With r²SCAN, we obtain for LaCu2Si2 [I4/mmm] a lattice parameter along the a axis of 4.1509 Å and a lattice parameter c of 9.8859 Å. In the lab, it shows a = 4.152, c = 9.932 Å (ThCr2Si2 type, powder, 300 K, X-ray diffraction).
With LDA, we obtain for BaO:Mg (rock salt, 1 Mg_Ba in 16 f.u.) (R3m, stress-free, axes apc ≤ bpc ≤ cpc) (remark: not checked against measurements) a unit-cell edge length a of 5.408 Å, a lattice parameter b of 5.408 Å, a lattice parameter c of 5.408 Å, a cell volume per formula unit of 39.53 Å3 and a largest deviation of α, β or γ from 90° of 0.2 degrees.